| Formula | Symmetry | Case | Method | Remark | Formation energy [eV] |
|---|---|---|---|---|---|
| SnSTe | I41md | neutral Vac_S, 24-atom cell, from the pure elements | r²SCAN | doubtful: the cells may differ in a second way, such as a distortion that only some of them made, so their differences needn't come from the stated change | 1.08 |
| CaRhAl11 intermetallic | P-1 | neutral Vac_Al (next to 9 Al, 2 Ca and 1 Rh), 26-atom cell, from the pure elements | r²SCAN | - | 0.62 |
| NiCu5Al2 intermetallic | P4/mmm | neutral Cu_Al (next to 8 Cu and 4 Ni), 32-atom cell, from the pure elements | r²SCAN | - | 1.25 |
| scandium oxide Sc3O | P63/mcm | neutral C_i, 24-atom cell, Sc-rich | LDA | doubtful: it includes the strain energy of another functional's geometry | -1.57 |
| GeSi5C5Sn | P2 | neutral C vacancy (site 2 of 3), 24-atom cell, from the pure elements | r²SCAN | - | 1.57 |
| Ca4NBiSe | Cmcm | neutral Bi_Se, 28-atom cell, from the pure elements | r²SCAN | - | 2.54 |
| BaCaCuAl intermetallic | R3m | neutral Ca_Ba, 28-atom cell, from the pure elements | r2SCAN+rVV10 | - | -0.09 |
| vanadium(IV) selenide | - | neutral Va_V in a sheet, 36-atom cell, V-rich | r²SCAN | doubtful: it includes the strain energy of another functional's geometry | 5.54 |
| BaLaNO | Pca21 | neutral N interstitial, 32-atom cell, from the pure elements | r2SCAN+D4 | doubtful: it includes the strain energy of another functional's geometry | 0.39 |
| La3Au8Al3 | P-1 | neutral Au vacancy (site 4 of 4), 28-atom cell, from the pure elements | SOGGA | doubtful: it includes the strain energy of another functional's geometry | 1.79 |
| indium gallium aluminum nitride InGa4Al3N8 | Cm | neutral Vac_Al (site 2 of 3), 32-atom cell, from the pure elements | r²SCAN | - | 9.22 |
| MnFe2Pt2Ni5 intermetallic | C2/m | neutral Pt_Ni (next to 4 Fe, 3 Mn, 4 Ni and 1 Pt), 30-atom cell, from the pure elements | r2SCAN+rVV10 | doubtful: it includes the strain energy of another functional's geometry | -0.48 |